First-principles data

Compound  Symmetry  Case  Theory  Remark  Result
TiN(111), with a full layer of F in the places of the next N  -  reaction F* + BuSH → SBu* + HF (BuSH = butanethiol), 0.93 nm² cell, gas at 10 Pa  transition-state theory on rev-vdW-DF2//r2SCAN+rVV10  this method missed its lab check on sticking probabilities  base-10 logarithm of the per-site net rate in s⁻¹ at 150 °C, assuming no competing reactions -17.4; base-10 logarithm of the per-site net rate in s⁻¹ at 250 °C, assuming no competing reactions -14.4; base-10 logarithm of the per-site net rate in s⁻¹ at 350 °C, assuming no competing reactions -12.3; base-10 logarithm of the per-site net rate in s⁻¹ at 450 °C, assuming no competing reactions -10.8
the reaction Ta(CH3CH(CH2)CH3)Br4* → Ta(CH3C(CH2)CH3)Br4* + H* on Al-terminated Al3Ta(110)  -  -  rev-vdW-DF2  this method missed its lab check; the barrier may be too low, as DFT didn't follow the whole path  reaction barrier measured from the adsorbed reactant 1.43 eV
oxidative addition reaction Ru(CO)$_4$ + NH$_3$ → RuH(NH$_2$)(CO)$_4$ in the gas phase  -  -  CCSD(T)//ωB97X-D3(BJ)  the same calculation in ωB97M-V missed its lab check on transition metals' reaction enthalpies  enthalpy of reaction at 298 K -18.0 kJ mol⁻¹
4H-SiC  -  Ag atom occupying a Si lattice site, h configuration on the Si sublattice, M(q = -2) = 1 μ_B, M(q = -3) = 0 μ_B, with the q = -3 state metastable  HISS  this method missed its lab check  transition level ε(2-/3-) measured from the VBM 2.82 eV; transition level ε(2-/3-) measured down from the CBM 0.86 eV
HfO2  -  recoiling O atom, monoclinic baddeleyite structure, axes a < b < c, β = 99°, bonded to 3 Hf, 192-atom cell at 0 K, kicked along [-1 -0.35 0.36], 68° from pointing at a bonded neighbour, on a line that passes 0.8 Å from the Hf atom 3.5 Å ahead, one trajectory after a recoil of 35.7 eV  r2SCAN molecular dynamics  -  kinetic energy of the primary knock-on atom at 2.71 fs 34.30 eV; kinetic energy of the primary knock-on atom at 3.8 fs 33.22 eV; kinetic energy of the primary knock-on atom at 5.46 fs 31.37 eV; kinetic energy of the primary knock-on atom at 8.33 fs 27.61 eV; kinetic energy of the primary knock-on atom at 12.68 fs 14.30 eV; kinetic energy of the primary knock-on atom at 18.58 fs 13.79 eV
Si  Fd-3m, No. 227  interstitial-type Frank partial dislocation, Burgers vector 1/3⟨111⟩, line along ⟨110⟩, fault plane (111), core structure: 5/7 ring, with every atom fourfold, dipole array with cores 19 Å apart  dielectric-dependent r2SCAN hybrid on r2SCAN geometries  not checked against measurements  E$_{core}$ + E$_{el}$ + E$_{SF}$ per unit length of dislocation 1.117 eV/Å
pristine Ru(0001)  -  (1,3-cyclohexadiene)(p-cymene)ruthenium adsorbed on a full inhibitor layer of aniline (bound by aniline → C6H6N* + ½ H2; 1.9 per nm²), supercell area of 1.57 nm²  transition-state theory on optB88-vdW//r2SCAN+rVV10  not checked against measurements; with estimated vibrations  Arrhenius activation energy E$_a$,des for desorption of the intact molecule, T = 250 °C 1.19 eV; log10 of the molecular desorption rate constant in s⁻¹ at 150 °C 4.7; log10 of the molecular desorption rate constant in s⁻¹ at 250 °C 7.4; log10 of the molecular desorption rate constant in s⁻¹ at 350 °C 9.3
reaction AlCpCl* → AlCl* + (Cp)* on Al/Rh-terminated RhAl(110)  -  -  optB88-vdW//rev-vdW-DF2  this method puts whole depositions too far uphill  energy of reaction with all species adsorbed separately 0.00 eV
Ti(C$_2$H$_7$O$_7$P$_2$)(OH)(H$_2$O)$_3$²⁺ (aq)  -  octahedral, singlet, ligand bound by 2 phosphoryl O, protonated at alcohol O and phosphoryl O ×3; ligand, in any protonation state: 1-hydroxyethane-1,1-diphosphonate  B3LYP-D4/C-PCM with no outer waters  -  highest harmonic frequency 3807 cm-1
amorphous InGaZnO_x (In/Ga/Zn molar ratio 1/1/4)  -  O atom (bonded to 1 Ga and 2 Zn; 2.56 Å from the defect) at interstitial H (charge +1; as a hydroxyl; nearest metals Zn at 2.3 Å, Zn at 2.5 Å, Zn at 2.5 Å, In at 2.6 Å and Ga at 2.7 Å)  LAK on r2SCAN geometries  such values missed their lab check; a learned potential made the glass  ¹⁷O quadrupole coupling C_Q (eQV_zz/h) 4.95 MHz
Al-terminated γ-TiAl(110) surface reaction Ti(CH$_3$)Cl$_3$* + Al(N(CH$_3$)$_2$)2* → Ti(CH$_3$)Cl$_2$* + Al(N(CH$_3$)$_2$)2Cl*  -  -  harmonic transition-state theory on rev-vdW-DF2  this method missed its lab check on barriers; close to its periodic image, so may depend on the cell's size; a lower minimum lies just before the saddle  log₁₀(k$_1$/s⁻¹), forward step, per site with θ = 1 for each adsorbed reactant, T = 200 °C 7.3; log₁₀(k$_1$/s⁻¹), forward step, per site with θ = 1 for each adsorbed reactant, T = 300 °C 8.4; log₁₀(k$_1$/s⁻¹), forward step, per site with θ = 1 for each adsorbed reactant, T = 400 °C 9.1
gaseous AlCpH  -  name: (cyclopentadienyl)hydridoaluminium  ωB97M-V without VV10//ωB97X-D3(BJ)  not checked against measurements  isotropic static electronic polarizability 13.6 Å^3
As1 Ga1  -  pair made of a N atom occupying an As lattice site and a missing Ga atom, charge -2, spin 1/2, about C1 symmetry, nucleus: As with 4 Ga at 2.45 to 2.50 Å, 4.16 Å from the atom with the most spin  r2SCAN on HSE06 geometries  -  arsenic-75 quadrupolar coupling constant C$_Q$ 13.6 MHz; atomic spin population (Voronoi partitioning) 0.042 electrons
alpha-cristobalite SiO$_2$ (101) surface, single silanol coverage 4.9 /nm²  -  reaction O-Zr(C5H5)(NMe2)2* + H2O + H2O → O-Zr(C5H5)(NMe2)(OH)* + HNMe2 + H2O (co-reactant's ligand exchange; following O-H* + ZrCp(NMe2)3 → O-Zr(C5H5)(NMe2)2* + HNMe2; the grafted Zr is bonded to one O of the surface), surface supercell of 1.63 nm²  r2SCAN+rVV10  -  Zr-O bond length of the newly formed bond in the product 1.93 Å
an O vacancy with added 2 H near the interface of amorphous Al2O3 on amorphous InGaZnO4  -  0.6 Å into the amorphous Al2O3 from interface 1  r²SCAN  one site in one model; a lower structure may be missing; not checked against measurements  E$_B$ (positive = exothermic binding) from 2 atomic H, same charge +2 on both sides of the reaction 4.59 eV
isolated system of one neutral neon atom and one neutral cobalt atom  -  zero of energy at infinitely separated atoms, lowest electronic state obtained  scalar-relativistic LDA  not checked against measurements  interatomic potential at 0.45 Å 725.6 eV; interatomic potential at 0.5 Å 519.5 eV; interatomic potential at 0.6 Å 285.6 eV; interatomic potential at 0.7 Å 169.6 eV; interatomic potential at 0.8 Å 105.5 eV; interatomic potential at 0.9 Å 65.34 eV
gas-phase ion-pair formation e⁻ + AlCl2(SMe) → AlCl(SMe)⁺ + Cl⁻ + e⁻  -  -  r2SCAN-D4//ωB97X-D3(BJ)  not checked against measurements  thermodynamic threshold (T = 0 K) 8.70 eV
CH2NH adsorbed on Al/Ir-terminated IrAl(110)  -  -  optB88-vdW//rev-vdW-DF2  the same calculation in rev-vdW-DF2 missed its lab check  adsorption energy E$_{ads}$ (negative = bound) -1.60 eV; formation energy relative to CH$_4$(g), NH$_3$(g) and H$_2$(g) 0.75 eV
bilayer of α-In2Se3 (fourfold side up) on α-In2Se3 (fourfold side down) with its upper layer shifted 5/12 of the cell's long diagonal from AbBcA AbCcA stacking  -  sites lettered from the bottom, anions in capitals, AbBcA BcAaB is at 1/3  r2SCAN+rVV10  not checked against measurements  energy relative to AbBcA BcAaB stacking 11.54 meV per unit cell; interlayer distance between facing atomic planes 3.097 Å
the gas-phase dissociative ionization e⁻ + BiBr → Bi + Br⁺ + 2 e⁻  -  -  B2GP-PLYP-D3(BJ)//ωB97X-D3(BJ)  not checked against measurements  thermodynamic threshold (T = 0 K) 14.32 eV
cubic In$_2$O$_3$  -  Mn atom occupying an In lattice site, charge +1, spin 3/2, on the In site with 6 O at a mean 2.18 Å, about S6 symmetry, nucleus: O with 4 In at 2.12 to 2.24 Å, 4.06 Å from the atom with the most spin, mean of 6 alike  r2SCAN on HSE06 geometries  -  e²qQ/h for ¹⁷O -1.25 MHz; atomic spin population (Voronoi partitioning) 0.006 electrons
gas-phase dissociation HfPh(OMe)3 → HfPh(OMe)2 + OCH3  -  -  r2SCAN-D4//ωB97X-D3(BJ)  not checked against measurements  bond strength (BDE, 0 K) 5.12 eV
a-Si$_3$N$_4$ slab terminated by NH$_2$ (4.3 nm⁻²) and NH (4.3 nm⁻²)  -  tetrakis(dimethylamido)hafnium adsorbed on a full inhibitor layer of benzotriazole (bound by benzotriazole + NH2* → C6H4N3* + NH3; 3.4 per nm²), less one molecule per cell,, supercell area of 1.16 nm²  rev-vdW-DF2//r2SCAN+rVV10  not checked against measurements; one patch of a glass that a learned potential made; the slab has a lower form  molecular ΔE$_{ads}$ (negative for binding) -0.89 eV
C1 W1  P-6m2, No. 187  Si diffusing by the vacancy mechanism, substituting for C, as a complex with a vacant C site  PBEsol on r2SCAN geometries  the same calculation in r2SCAN missed its lab check  activation energy of diffusion at a fixed vacancy concentration 3.10 eV
polar orthorhombic (Pca21) ZrO2 with Sr on 6.25% of the cation sites and compensating vacancies on 3.12% of the O sites  -  (111) film at 0% biaxial strain, one quasi-random Zr30Sr2O62 cell  HSE06 on r2SCAN+rVV10 geometries  not checked against measurements  computed energy gap (counting any defect levels) 5.0 eV
gas-phase reaction TeH(NEt2) → TeH2 + EtN=CHMe  -  -  PBE0-D3(BJ)  not checked against measurements  reaction enthalpy at 298 K 27.0 kJ mol⁻¹; ΔS of reaction at T = 298 K and p = 1 bar 167 J/(mol K)
bare NiSi(010), in the setting Pnma, whose b is the shortest axis  -  surface Si atom (bonded to H, 4 Ni and Si; 0.1 Å above the adsorbate-free surface's top heavy atom) beside reacted B2H6 (split into B2H5 (on Ni and Si) and H (on Si)), coverage 0.89 per nm²  PBEsol ΔSCF on r2SCAN+rVV10 geometries  its lab check passed, but had no case like this; the thin slab distorts; the surface is metastable, as it has a lower form; other products may be lower  Si 2p3/2 core-electron binding energy (CEBE) from E$_F$ on a scale anchored to one measured line 99.36 eV; Si 2p3/2 binding energy shift relative to the substrate peak -0.40 eV
hydrolytic Si–Cl bond cleavage by aqueous acid (H$_3$O⁺) in the SiH$_2$(SiH$_3$)–Cl cluster model of halogen-etched Si  -  1 M etchant, 3 more waters treated explicitly, associative channel  DLPNO-CCSD(T)/CBS//B3LYP-D4 plus ωB97M-V/SMD solvation  this method missed its lab check; probably too high, as the hydronium must stay beside the bond  G$_{rel}$ of the reactant complex (RC) at 25 °C, with the infinitely separated reactants set to zero 38.9 kJ mol⁻¹; ΔG(separated reactants → intermediate adduct) at 25 °C 58.2 kJ mol⁻¹; Gibbs energy of the Si–Cl cleavage/H-transfer transition state TS2 at 25 °C relative to the reactants at infinite separation 77.9 kJ mol⁻¹; relative Gibbs energy of the post-reaction complex (25 °C, separated reactants as zero) 64.5 kJ mol⁻¹
elementary step C$_2$H$_2$* + * → CHC* + H* on Mo(110)  -  -  harmonic transition-state theory on rev-vdW-DF2  this method missed its lab check on barriers  base-10 logarithm of the forward reaction rate constant in s⁻¹ at 200 °C 3.5; base-10 logarithm of the forward reaction rate constant in s⁻¹ at 300 °C 5.3; base-10 logarithm of the forward reaction rate constant in s⁻¹ at 400 °C 6.5; lg(k$_{rev}$/s⁻¹) at 300 °C, site-normalised, unit coverages 4.1; log10 γ at 300 °C, γ = reaction probability per gas-surface collision 0.0
fcc Cu Σ13 (431)[-111] symmetric tilt GB with Cl at the boundary  -  substitutional at Cu site, 1.02 solute atoms/nm²  LAK + Landauer transport  the same calculation in r2SCAN missed its lab check on pure metals' clean boundaries; may not be converged  solute-induced increase in specific grain boundary resistance 0.148 fΩ m²; RA product 0.295 fΩ m²; electron reflection coefficient R (mean) 25.4 %; Landauer conductance per unit area 0.8621 ×10¹⁵ S/m²
amorphous InGaZnO_x (In/Ga/Zn molar ratio 3/2/1)  -  Ga atom (bonded to 4 O; 3.90 Å from the defect) at an O vacancy holding one H (charge -1; as H on metal; the missing O was bonded to 2 In and 2 Ga; nearest metals In at 2.0 Å, In at 2.3 Å, Ga at 2.3 Å, Ga at 2.3 Å and In at 2.9 Å)  r²SCAN  not checked against measurements; a learned potential made the glass; it may ionize in a larger cell; metals trap two of the electrons, and in HSE06 such forms are almost never as stable as charge +1; without the cell's charged background, about 0.2 eV higher per unit of positive charge; with the core hole its sign may differ  Ga 1s binding energy shift in the initial-state approximation, relative to the Ga mean in the pristine film 0.54 eV; initial-state chemical shift of the Ga 1s XPS binding energy from the same atom's defect-free value 0.25 eV
sinoite (Si$_2$ON$_2$)  -  Se atom occupying an O lattice site  r²SCAN  this charge state isn't settled  nearest-neighbour Se–Si distance, charge state -2 2.42 Å; displacement of Se from the lattice site in charge state -2 1.76 Å